First-principles data

low-density a-InGaZnO4 (ρ = 5.24 g/cm³), O atom (bonded to 2 In and 1 Ga; to 1 In, 1 Ga and 1 Zn without the defect; 3.81 Å from the defect) at an O vacancy holding two H (charge +2; as one H on metal and a hydroxyl; the missing O was bonded to 2 In and 2 Zn; nearest metals Zn at 1.9 Å, Zn at 2.0 Å, In at 2.3 Å, In at 2.7 Å and Ga at 3.5 Å) by HSE06 on r2SCAN geometries (remark: such values missed their lab check; a learned potential made the glass) -> oxygen-17 quadrupolar coupling C_Q -2.89 MHz